Calculated properties

When anatase-type TiO₂ with Ti-site co-doping by 1 B and 1 Ta per 16 formula units (stress-free, lowest-energy arrangement identified) is calculated with DFT-LDA (remark: the same calculation in r2SCAN+rVV10 missed its lab check; the rutile cell can't hold a distortion that may lower it; these methods wrongly put other TiO2 phases below rutile), the energy relative to the rutile phase is -9.9 meV per formula unit. When the band of the antisymmetric N-H stretch of weakly hydrogen-bonded NH2 bonded to Hf and Si (one mode per cell) at the reacting site after the step N-H* + HfCl4 → N-HfCl3* + HCl on α-cristobalite SiO2(101) with 4.9 NH2 per nm² (1.6 nm² cell) is calculated with r²SCAN+rVV10 (remark: one of several forms of this termination; the product may have lower forms), the mean length of the stretching bonds is 1.020 Å and the Cartesian force constant between the bond's two atoms (along the bond) is 39.3 eV/Å². When peracetic acid oxidation of the Ge–Ge bond of the Ge model cluster Ge(OH)₂F–GeH₃ in water (explicit solvation by 3 extra waters, 1 molar etchant, oxidation in more than one elementary step) is calculated with LC-ωPBE-D3(BJ)/SMD//B3LYP-D4 (remark: this method missed its lab check), the Gibbs energy of the product complex relative to the separated reactants (25 °C) is -350.4 kJ/mol. When an O atom (bonded to 2 Ga and 1 Zn at 1.85 to 2.02 Å) in amorphous Ga-Zn mixed oxide with a molar Ga-to-Zn ratio of 2:1 (no defects, quench #4) is calculated with r2SCAN meta-GGA (remark: such values missed their lab check; a learned potential made the glass), the quadrupole coupling C_Q of ¹⁷O is 4.77 MHz and the field-gradient asymmetry η is 0.59. We ran RPBE//rev-vdW-DF2 on SiF/NbSi₂(10-12) (Si-terminated, Si precoverage 13.7 nm⁻²) (cell cross-section 1.53 nm^2) (remark: the same calculation in rev-vdW-DF2 missed its lab check on clean surfaces; the surface itself rearranges; the layer has a lower arrangement that the search missed) and found that its formation energy (against HF(g), SiH4(g) and H2(g)) is -0.93 eV and its change in adsorption energy from the clean surface (positive if weaker) is 0.55 eV. When the band of the antisymmetric N-H stretch of weakly hydrogen-bonded NH2 bonded to Si (one mode per cell) at the reacting site after the step N-H* + Si(nPr)(OMe)3 → N-Si(nPr)(OMe)2* + MeOH on β-Si₃N₄(0001) functionalized with NH₂ at 6.0/nm² and NH at 6.0/nm² (supercell cross-section 1.5 nm²) is calculated with rev-vdW-DF2 (remark: the product may have lower forms), the mean length of the stretching bonds is 1.021 Å. When the wet-etch step in which HF in water breaks the Si-H bond of SiH(OH)₂-H (3 added explicit waters, c(etchant) = 1 mol/L, along the associative path) is calculated with ωB97M-V/SMD//B3LYP-D4 (remark: this method missed its lab check), the Gibbs energy barrier at 25 °C (largest rise from the reactants or any minimum reached first) is 67.1 kJ/mol, the log10 of the Eyring rate per bond in s⁻¹ (25 °C, 1 mol/L of etchant) is 1.0 and the log10 of the second-order Eyring rate constant per bond in L mol⁻¹ s⁻¹ (25 °C, dilute limit) is 1.0. When gaseous CoEt(CO)4 (name: tetracarbonyl(ethyl)cobalt) is calculated with ωB97M-V without VV10//ωB97X-D3(BJ), the dipole moment is 0.18 D. We ran HSE06 ΔSCF on r²SCAN geometries on Ge on Y's site next to N on O's site in cubic Y2O3 [Ia-3] (charge 0, on the Y site with 6 O at 2.25 to 2.33 Å, atom: Ge with 1 N at 1.83 Å and 3 O at 1.86 to 1.88 Å, part of the defect) (remark: such values missed their lab check) and found that its core-level Ge 2p binding-energy shift (relative to Ge on Y's site at charge +1) is -1.03 eV. When gadolinium-doped tetragonal Hf₀.₅Zr₀.₅O₂ (space group P42/nmc) with Gd on 12.5% of its cation sites and compensating vacancies on 3.12% of its O sites (polar-phase (001) in-plane lattice, ε∥ = 0%, this phase in its lowest-energy epitaxial orientation, single quasirandom Hf₁₄Zr₁₄Gd₄O₆₂ supercell) is calculated with r2SCAN meta-GGA (remark: the same calculation in r2SCAN+rVV10 missed its lab check; the tetragonal cell is distorted, and is tetragonal only on average), the energy relative to the polar Pca21 film is 0.2 meV per formula unit. We ran optB88-vdW//rev-vdW-DF2 on the reaction Ni(CH2CHCH2)(Cp)* → Ni(CH2CHCH)(Cp)* + H* on Ni/Si-terminated NiSi(111) precovered with 4.3 I per nm² (cell cross-section 1.16 nm^2) (remark: the same calculation in rev-vdW-DF2 missed its lab check on clean surfaces' barriers; the layer rearranges into a higher form than its reference, and a lower one may exist) and found that its activation barrier from the adsorbed reactant is 1.07 eV. We ran r²SCAN molecular dynamics on the recoil ejection of Ru from the surface of bare Ru(10-10) surface (11.24 eV recoil of the topmost Ru atom (8 Ru-Ru bonds to the surface) at 25° to the outward normal, random open azimuth, 0.92 nm² supercell, 0 K, one trajectory) and found that its greatest force pulling the Ru back is 3.18 eV/Å, its rise of the Ru at the greatest force is 1.41 Å, its angle of its flight from the normal (as the Ru comes clear) is 64 degrees, its kinetic energy of its lateral motion (as the Ru comes clear) is 2.61 eV, its kinetic energy of the slab (as the Ru comes clear) is 0.34 eV and its largest displacement in the slab (as the Ru comes clear) is 0.16 Å. When the complex formed by chlorine incorporated on the oxygen sublattice and magnesium incorporated on the gallium sublattice in β-gallium(III) oxide (charge 0, on the Ga site with 6 O at 1.94 to 2.07 Å and the O site with 3 Ga at 1.84 to 1.94 Å, atom: Cl with 2 Ga at 2.24 to 2.38 Å, 1 Mg at 2.40 Å and 3 O at 2.84 to 2.87 Å, part of the defect) is calculated with r2SCAN meta-GGA, the Bader charge of Cl (ground state) is -0.68 e. When the gas-phase reaction ZnMe(OEt) → ZnHMe + MeCHO is calculated with transition-state theory on ωB97M-V//PBE0-D3(BJ) (remark: not checked against measurements), the log10 of the high-pressure rate constant in s⁻¹ (200 °C) is -2.6, the log10 of the high-pressure rate constant in s⁻¹ (300 °C) is 0.3 and the log10 of the high-pressure rate constant in s⁻¹ (400 °C) is 2.3. When nickel incorporated on the magnesium sublattice in MgZnO₂ [Pmc2₁] (alloy with ordered site occupancies) is calculated with r²SCAN with HSE06 band edges (remark: less sure for a partly filled d or f shell; the host's gap may be too narrow; this method missed its lab check), the transition level above valence band (+1/0) is 1.91 eV and the transition level below conduction band (+1/0) is 1.96 eV. We ran r²SCAN on HSE06 geometries on Hg on Mg's site in MgO [Fm-3m] (charge +2, spin 1, about Oh symmetry, nucleus: Mg with 6 O at 2.05 to 2.16 Å, 3.05 Å from the atom with the most spin, mean of 12 alike) (remark: the sign means little, as η is near 1) and found that its quadrupole coupling eQVzz/h of ²⁵Mg is 2.36 MHz. When the reaction Mo(CH2CHCH2)Cp(CO)2* → Mo(CH2CCH2)Cp(CO)2* + H* on Mo(321) precovered with 1.8 CH2CHCH2 per nm² (cell cross-section 1.67 nm^2) is calculated with RPBE//rev-vdW-DF2 (remark: the layer rearranges into a higher form than its reference, and a lower one may exist; the search may have missed a lower arrangement of the layer; the clean surface was searched harder than the layer; it binds differently on the clean surface), the energy of the transition state less that on the clean surface, both relative to the gas is 2.10 eV. We ran HSE06+rVV10 on r²SCAN+rVV10 geometries on single Cd adatom on a free-standing pristine GaSe monolayer (adsorption site, 64-atom periodic sheet) and found that its highest filled level relative to the vacuum (on the atom's side) is -5.66 eV and its lowest empty level relative to the vacuum (on the atom's side) is -3.39 eV. We ran r²SCAN+rVV10 with HSE06 band edges on Pd on Al's site in GaAlSb2 [P-4m2] (an ordered alloy, in the growth that favours it most, with chemical potentials relative to the elements of -1.36 eV for Pd and -0.48 eV for Al) (remark: not checked against measurements) and found that its formation energy with Fermi level at valence band top (charge 0) is 2.58 eV, its formation energy with Fermi level at valence band top (charge -1) is 3.00 eV, its formation energy with Fermi level at valence band top (charge -2) is 3.90 eV, its formation energy with Fermi level at valence band top (charge -3) is 5.34 eV and its formation energy with Fermi level in mid gap is 2.45 eV. When a Zr atom (in C4H11N2Zr; bonded to 2 N and C, and to 2 O of the surface) of the adsorbed product of the step O-Zr(NMe2)3* → O-Zr(NMe2)(NMeCH2)* + HNMe2 (earlier: Zr(NMe2)4 binds at O-H and loses NMe2 as HNMe2) on OH-terminated m-ZrO₂(-111) (4.5 bridging OH nm⁻²) (coverage = 0.75/nm2) is calculated with r²SCAN on r²SCAN+rVV10 geometries (remark: the product may have lower forms), the Bader charge of Zr (ground state) is 2.35 e, the Bader charge of Zr (with the core hole, counting its charge) is 2.29 e and the adsorbate's gain of Bader electrons with the core hole (which overstates the charge transfer) is 0.47. When a Ta atom (in C8H20N2OTa; bonded to 2 N and O, and to 2 O of the surface) of the adsorbed product of the step O-Ta(NtBu)(NEt2)2* + H2O → O-Ta(NtBu)(NEt2)(OH)* + HNEt2 (earlier: Ta(NtBu)(NEt2)3 binds at O-H and loses NEt2 as HNEt2) on hydroxylated monoclinic HfO₂(-111) surface (2.3 terminal OH/nm², 2.3 bridging OH/nm²) (coverage = 0.76/nm2) is calculated with r²SCAN ΔSCF on r²SCAN+rVV10 geometries (remark: not checked against measurements; the product may have lower forms; less sure for a transition metal in a compound), the core-level Ta 4f7/2 binding-energy shift (relative to Ta bonded to 4 N in gaseous Ta(NtBu)(NEt2)3) is 1.43 eV, the initial-state part of the Ta 4f7/2 shift (relative to Ta bonded to 4 N in gaseous Ta(NtBu)(NEt2)3) is 2.25 eV and the final-state (screening) part of the Ta 4f7/2 shift (relative to Ta bonded to 4 N in gaseous Ta(NtBu)(NEt2)3) is -0.82 eV. When a surface O atom (bonded to Ir, and to Al of the adsorbate; 0.9 Å above the adsorbate-free surface's top heavy atom) beside reacted AlH3(NMe3) (split into C3H11AlN (on Ir and O) and H (on Ir)) on O-covered Ir(111) (0.25 ML, fcc sites, 2×2) (coverage = 0.98/nm2) is calculated with PBEsol ΔSCF on r²SCAN+rVV10 geometries (remark: its lab check passed, but had no case like this; other products may be lower), the core-level O 1s binding energy (from the Fermi level, calibrated to one measured line) is 528.78 eV. When an O vacancy holding one H (charge 0; as H on metal; the missing O was bonded to 4 In; nearest metals In at 1.8 Å, In at 2.4 Å, In at 2.7 Å, In at 2.7 Å and Zn at 3.4 Å) in amorphous In-Zn oxide (In:Zn = 5:1) is calculated with r2SCAN meta-GGA (remark: not checked against measurements; a learned potential made the glass; it may ionize in a larger cell; this form is never the stable one in HSE06), the standard deviation of the whole ESR pattern from In, Ga and H hyperfine splittings is 346.3 mT, the standard deviation of the whole ESR pattern from In, Ga and H hyperfine splittings (without the nucleus that adds most) is 16.5 mT and the participation ratio of the spin (as a share of a cell of about 170 atoms) is 0.047. We ran HSE06 on r²SCAN+rVV10 geometries on tetragonal P42/nmc HfO₂ with Y and V substituting 9.38% and 9.38% of the cations, respectively (fully relaxed Hf₂₆Y₃V₃O₆₄ supercell, one special quasi-random structure) (remark: the same calculation in r2SCAN+rVV10 missed its lab check) and found that its energy relative to the polar Pca21 phase is -20.5 meV per formula unit.